Formula; Symmetry; System; Theory; Result; expt.
V₂MgSe₄; C2/m; -; HSE06+D3; calculated band gap E_g 1.5 eV; -
AuPd₂Fe; P4/mmm; (212)-oriented surface; r2SCAN; work function 4.8 eV; -
calcite CaCO3; R-3c; -; r2SCAN; "density 2.71 g/cc; energy above the lowest-energy combination of other phases -223 meV atom⁻¹; cohesive energy E_c 6.08 eV per atom"; density 2.71 g/cm³ (calcite, 298 K), cohesive energy 5.916 eV per atom
Al₂PdFe; Fm3̄m; -; LDA; "shear modulus 87 GPa; Young's modulus 226 GPa"; -